SevenNet-0 (machine-learned potential) predicts that NbCo5 [Cmmm, #65] (remark: doubtful: it relaxed to a cell whose proportions differ from the given one's by over 8%) has a maximum zone-centre phonon frequency ω_max of the modelled cell of 250.0 1/cm. r2SCAN+D3(BJ) gives Y3Lu3WO12 [R3] a maximum zone-centre phonon frequency ω_max of the modelled cell of 807.9 1/cm and an energy relative to the composition-weighted average of Y6WO12 and Lu6WO12 in their R-3 forms of 1.879 meV per atom. HSE predicts that SiGe3O8 [P1, #1] has a maximum zone-centre phonon frequency ω_max of the modelled cell of 1087 1/cm and an energy relative to the composition-weighted average of GeO2 and SiO2 in their Ama2 forms of 5.841 meV per atom. r2SCAN+D3(BJ) predicts that ZrTiSe2S2 [P2/m, #10] has a maximum zone-centre phonon frequency ω_max of the modelled cell of 338.6 1/cm. MACE-MPA-0 (machine-learned potential) predicts that Cs2TaOBr4Cl [I4mm, #107] has a maximum zone-centre phonon frequency ω_max of the modelled cell of 924.7 1/cm and an energy relative to the composition-weighted average of Cs2TaOCl5 and Cs2TaOBr5 in their I4mm forms of 3.714 meV per atom. r²SCAN predicts that K2OsO2BrCl3 [Fmm2, #42] has a maximum zone-centre phonon frequency ω_max of the modelled cell of 954.3 1/cm. PET-OMat-S+D3(BJ) (machine-learned potential) gives BaAg2SiSe3S [Cm, #8] a maximum zone-centre phonon frequency ω_max of the modelled cell of 489.3 1/cm and an energy relative to the composition-weighted average of BaAg2SiSe4 and BaAg2SiS4 in their I-42m forms of 3.686 meV per atom. r2SCAN+rVV10 gives SnClI [C2/m, #12] a maximum zone-centre phonon frequency ω_max of the modelled cell of 217.9 1/cm.